Calculated properties

Ba2AsI (R-3m) / AFQMC on cohesion (against r²SCAN) / AFQMC correction to E_coh: -0.06 eV/atom
CuBS2 (Pmc2_1) / AFQMC on cohesion (against r²SCAN) / AFQMC correction to E_coh: -0.03 eV/atom
CaBe2P2 (P-3m1) / AFQMC on cohesion (against r²SCAN) / AFQMC correction to E_coh: -0.10 eV/atom
MgBeTe2 (P3m1) / AFQMC on cohesion (against r²SCAN+rVV10) / AFQMC correction to E_coh: -0.16 eV/atom
MoB2O6 (Cm) / AFQMC on cohesion (against r²SCAN) / AFQMC correction to E_coh: -0.12 eV/atom
Ag3(HSeO4)(SeO4) (P1) / AFQMC on cohesion (against r²SCAN) / AFQMC correction to E_coh: 0.00 eV/atom
Cu2S (Cmc21) / AFQMC on cohesion (against r²SCAN) / AFQMC correction to E_coh: -0.14 eV/atom
NbSi4N7 (F-43m) / AFQMC on cohesion (against r²SCAN) / AFQMC correction to E_coh: 0.09 eV/atom
Ag2CuAsS4 (I-42m) / AFQMC on cohesion (against r²SCAN+rVV10) / AFQMC correction to E_coh: -0.16 eV/atom
YNbO4 (I41/amd) / AFQMC on cohesion (against r²SCAN) / AFQMC correction to E_coh: 0.08 eV/atom
ScAlO3 perovskite (Pnma) / AFQMC on cohesion (against r²SCAN) / AFQMC correction to E_coh: -0.05 eV/atom
Be2SiO4 (Pmn2_1) / AFQMC on cohesion (against r²SCAN) / AFQMC correction to E_coh: -0.04 eV/atom
ZnGe2MoO8 (P2) / AFQMC on cohesion (against r²SCAN) / AFQMC correction to E_coh: -0.01 eV/atom
Zn2GaSbN4 (I-4) / AFQMC on cohesion (against r²SCAN) / AFQMC correction to E_coh: 0.05 eV/atom
LiSbSe2 (Cm) / AFQMC on cohesion (against r²SCAN) / AFQMC correction to E_coh: 0.06 eV/atom
CaScCCl (P6_3mc) / AFQMC on cohesion (against r²SCAN) / AFQMC correction to E_coh: -0.16 eV/atom
MgAl2Se4 (R-3m) / AFQMC on cohesion (against r²SCAN+rVV10) / AFQMC correction to E_coh: -0.06 eV/atom
Rb2BaTe2O8 (R-3m) / AFQMC on cohesion (against r²SCAN) / AFQMC correction to E_coh: -0.02 eV/atom
SrY2Te4 (C2/m) / AFQMC on cohesion (against r²SCAN+rVV10) / AFQMC correction to E_coh: -0.11 eV/atom
Li4CaSeI4 (I4/mmm) / AFQMC on cohesion (against r²SCAN) / AFQMC correction to E_coh: 0.11 eV/atom
MgMo2O7 (R-3) / AFQMC on cohesion (against r²SCAN) / AFQMC correction to E_coh: -0.04 eV/atom
SrSnSe2 (P4/mmm) / AFQMC on cohesion (against r²SCAN+rVV10) / AFQMC correction to E_coh: -0.13 eV/atom
MgSnN2 (Pna2_1) / AFQMC on cohesion (against r²SCAN) / AFQMC correction to E_coh: 0.06 eV/atom
Sc4C3 (I-43d) / AFQMC on cohesion (against r²SCAN) / AFQMC correction to E_coh: -0.16 eV/atom